clean GaAs(001)-c(4×4)β, neutral Al atom on Ga's site, 1.28 nm² cell by rev-vdW-DF2//r²SCAN+rVV10 (remark: r2SCAN+rVV10 missed its lab check) -> segregation energy from the ninth atomic layer to the third atomic layer (negative if favourable) 0.05 eV, segregation energy from the ninth atomic layer to the fifth atomic layer (negative if favourable) 0.00 eV, segregation energy from the ninth atomic layer to the seventh atomic layer (negative if favourable) 0.00 eV